First-principles data

compound; space group; theory; N(E) within ~0.2 eV of E_F [states/eV per atom]
cubic TaNbV4; #216; HSE12s; 1.292